Compound; Symmetry; System; Method; Remark; Result
monoclinic HfO2; P21/c; S_O-Zr_Hf pair, charge -1, spin 1/2, on the O site with 3 Hf at a mean 2.08 Å, about C1 symmetry, nucleus: O with 3 Hf at 2.13 to 2.25 Å and 1 Zr at 2.18 Å, 2.18 Å from the atom with the most spin; r2SCAN on HSE06 geometries; in a test radical the isotropic part was over 25% off the all-electron value; "isotropic ¹⁷O hyperfine coupling a -3.22 MHz; axial ¹⁷O hyperfine coupling b (A∥ = a + 2b) -5.90 MHz"
transition state of the gas-phase reaction MoO2(acac)2 + SiH3NHSiH3 → MoO2(N(SiH3)2)(acac) + Hacac; -; "singlet path; second reactant: a molecular model of an imide bridge; surface modeled: silicon nitride; Hacac: acetylacetone (enol), acac: acetylacetonate"; ωB97X-V; -; "Mo-O distance (breaking bond) 2.20 Å; Mo-O Mayer bond order (breaking bond) 0.34; H-N distance (breaking bond) 1.34 Å; H-N Mayer bond order (breaking bond) 0.35; Mo-N distance (forming bond) 2.10 Å; Mo-N Mayer bond order (forming bond) 0.68"
alpha-Al2O3; -; point defect Be_Al, charge 0, spin 1/2, about C1 symmetry, nucleus: Al with 6 O at 1.86 to 2.00 Å, 2.0 Å from the atom with the most spin; DD-PBE0 on HSE06 geometries; -; "quadrupole coupling eQVzz/h of ²⁷Al 4.28 MHz; net spin on the atom (in its Voronoi cell) -0.006 electrons"
hexagonal La2O3; -; Al_La-Al_La pair, charge 0, atom: Al with 4 O at 1.77 to 1.86 Å and 1 Al at 2.65 Å, part of the defect; HSE06 ΔSCF on r2SCAN geometries; such values missed their lab check, which had only other elements; core-level Al 2p binding-energy shift (relative to Al on La's site at charge 0) 0.39 eV
N2O adsorbed on Mo(110) with a precoverage of 1.8 CH2CHCHCH2 nm⁻²; -; 1.12 nm² cell; optB88-vdW//rev-vdW-DF2; "the same calculation in rev-vdW-DF2 missed its lab check on clean surfaces; the layer rearranges into a higher form than its reference, and a lower one may exist; an adsorbed state may be short-lived; it may split as it lands; the layer has a lower arrangement that the search missed"; adsorption energy (negative if bound) -2.96 eV
hydroxylated wurtzite ZnO(0001) (5.6 bridging OH/nm²); -; "O atom (in C10H14InO4; bonded to C and In; one of 4 alike) of the adsorbed product of the step O-H* + In(acac)3 → O-In(acac)2* + Hacac, coverage 0.92 per nm²"; PBEsol ΔSCF on r2SCAN+rVV10 geometries; "its lab check passed, but had no case like this; the slab has an unscreened polarization field; the slab's own field lowers the top's lines by roughly 0.2 eV against the substrate's; the product may have lower forms"; "core-level O 1s binding energy (from the vacuum level of the adsorbate-free surface, calibrated to one measured line) 535.24 eV; core-level O 1s binding-energy shift (relative to the substrate's own line) 1.72 eV"
clean bixbyite-type Y2O3(111); -; "etch step *Y + *OH + HCl(g) → *Y-Cl + H2O(g) (HCl turning OH into H2O; once the site has reacted with 1 HCl), 1.94 nm² cell"; RPBE//r2SCAN+rVV10; not checked against measurements; "activation barrier (from the adsorbed state) 0.64 eV; transition-state energy (relative to the separated reactants) 0.59 eV; reverse barrier (from the adsorbed products) 1.00 eV; overall barrier (largest rise from any state to a later one, desorption included) 0.64 eV"
interstitial O in non-crystalline Ga-Zn oxide of metal ratio Ga:Zn = 1:5; -; mean over sites; DFT-r2SCAN; "a learned potential made the glass; not checked against measurements; it may sooner change its charge at most sites; a lower hop is often missed"; lowest single-hop barrier (charge 0, the O-O bond passes to another pair of O) 1.04 eV